Calculated properties

[r2SCAN meta-GGA] Ta10Ge6Si [P-31m, trigonal]: formation energy = -0.37 eV/atom
[r2SCAN meta-GGA] HfSc2O5 [Cmcm, orthorhombic]: formation energy = -3.84 eV/atom
[r2SCAN meta-GGA] Ti2Pd9Sb [P4/mmm]: formation energy = -0.56 eV/atom
[r2SCAN meta-GGA] monoclinic silver monoxide: formation energy = -0.16 eV/atom [measured: formation enthalpy = -0.0629 eV/atom (298 K)]
[r2SCAN meta-GGA] Pt2NiSc [P4/mmm, tetragonal]: formation energy = -0.94 eV/atom
[B3LYP] CuBS2 [I-42d]: formation energy = -0.43 eV/atom
[r2SCAN+rVV10] Hf4TeSe7 [P3m1, trigonal]: formation energy = -1.47 eV/atom
[r2SCAN meta-GGA] AlNi5Ge [P4/mmm, tetragonal]: formation energy = -0.29 eV/atom
[r2SCAN meta-GGA] PtLa2Si2 [C2/m, monoclinic]: formation energy = -1.06 eV/atom
[r2SCAN meta-GGA] FeMn4BaGe2Sb [P4mm, tetragonal]: formation energy = -0.35 eV/atom
[r2SCAN+rVV10] InNbMoO7 [P21/m]: formation energy = -2.27 eV/atom
[r2SCAN meta-GGA] AlMo6Ti2 [P-3m1, trigonal]: formation energy = -0.13 eV/atom
[r2SCAN+rVV10] ThTe4 [P4/mcc, tetragonal]: formation energy = -0.81 eV/atom
[r2SCAN meta-GGA] Sc2ThBaGe2N [P4/nmm, tetragonal]: formation energy = -1.21 eV/atom
[r2SCANh] Hf11ScN16 [P2, monoclinic]: formation energy = -1.76 eV/atom
[r2SCAN+rVV10] CuCdZnTe3 [P-3m1]: formation energy = -0.27 eV/atom
[r2SCAN meta-GGA] HfBa2O4 [I4/mmm, tetragonal]: formation energy = -3.44 eV/atom
[r2SCAN meta-GGA] Pt3Ir3Ni2 [P4/nmm, tetragonal]: formation energy = -0.06 eV/atom
[r2SCAN meta-GGA] IrSnI5 [P2_1, monoclinic]: formation energy = -0.36 eV/atom
[r2SCAN+rVV10] Al2Te5 [C2/m]: formation energy = -0.38 eV/atom
[r2SCAN meta-GGA] OsNi23Si8 [P4/mmm, tetragonal]: formation energy = -0.40 eV/atom
[r2SCAN+rVV10] SnBaN2 [Cmce, orthorhombic]: formation energy = -0.46 eV/atom
[r2SCAN+rVV10] Ca2SbN3 [C2/m, monoclinic]: formation energy = -0.74 eV/atom
[r2SCAN meta-GGA] PbPt2Y2Sm3 [I-42m, tetragonal]: formation energy = -0.94 eV/atom